Q: What does HSE06-D3//r²SCAN+rVV10 give for MeOH adsorbed on amorphous InGaZnO4 with 6.9 OH per nm² (coverage 0.86 per nm², reacted: split into CH3O (on Ga) and H (on O), 1 O-H bond opened) (remark: not checked against measurements; one small patch, and a learned potential made the glass; the surface is metastable, as it has a lower form; other products may be lower)?
A: The energy change on reactive adsorption of the gas-phase molecule (negative if exothermic) is -1.13 eV.

Task: estimate the r²SCAN+rVV10 result for a parallel SnSe2-on-HfSe2 heterobilayer sliding from the AbC AbC to the AbC BcA configuration (stacking order: bottom → top, anions: uppercase, in-plane lattices: strained to match) (remark: not checked against measurements).
Answer: in-plane lattice constant 3.781 Å, equibiaxial strain in the HfSe2 layer 0.87 %, equibiaxial strain in the SnSe2 layer -0.91 %, change in the electrostatic potential rise from the vacuum below to the vacuum above -42.6 mV, switchable out-of-plane polarization P_2D (half the absolute change in dipole per area) 0.188 pC/m and interlayer binding energy (in AbC AbC stacking) 16.77 meV/Å²